Q: What does r2SCAN linear response, Monte Carlo give for Ba3Fe8Ge2As6 (Amm2) (transition: Néel)?
A: The Néel temperature from linear-response theory is 880 K.

Task: estimate the r2SCAN linear response, Monte Carlo result for monoclinic chromium(II) sulfide.
Answer: Néel temperature from linear-response theory 498 K
As measured, it has a Néel temperature of 460 K (monoclinic).

Task: estimate the PBE+U linear response, Monte Carlo result for BaSrMn4P4 (P4/mmm) (transition: Néel).
Answer: Néel temperature from linear-response theory 442 K

Q: What does r2SCAN linear response, Monte Carlo give for PbOs2O6 (P-31m)?
A: The Néel temperature from linear-response theory is 409 K.

Task: estimate the r2SCAN linear response, Monte Carlo result for MnO (F-43m) (transition: Néel).
Answer: Néel temperature from linear-response theory 165 K
Measurements on MnO (Fm-3m) find a Néel temperature of 122 K (susceptibility maximum).

Task: estimate the r2SCAN linear response, Monte Carlo result for LaCu3Fe4O12 (Im-3).
Answer: Néel temperature from linear-response theory 566 K
In the lab, it shows a Néel temperature of 370 K (perovskite, approximate).

Q: What does r2SCAN linear response, Monte Carlo give for chromium(II) oxide (CrO) (P4_2/mmc) (transition: Néel)?
A: The Néel temperature from linear-response theory is 365 K.

Q: What does r2SCAN linear response, Monte Carlo give for Sr2CuO2I2 (I4/mmm)?
A: The Néel temperature from linear-response theory is 185 K.

Q: What does r2SCAN linear response, Monte Carlo give for Rb2CoPdF6 (P4/mmm)?
A: The Néel temperature from linear-response theory is 526 K.

Q: What does r2SCAN linear response, Monte Carlo give for BaMnBeAs2 (I-4m2)?
A: The Néel temperature from linear-response theory is 360 K.